Q: What does GGA-PBEsol give for Fe₄NiAl₃ in #65?
A: The average nearest-neighbor distance around Ni (CN = 8) is 2.416 Å.

Q: What does GGA-PBEsol give for Co₄NiAl₃ in #65?
A: The average nearest-neighbor distance around Ni (CN = 8) is 2.429 Å.

Task: estimate the r²SCAN result for Mg₄Ni₂PdCu in #12.
Answer: average nearest-neighbor distance around Ni (CN = 8) 2.668 Å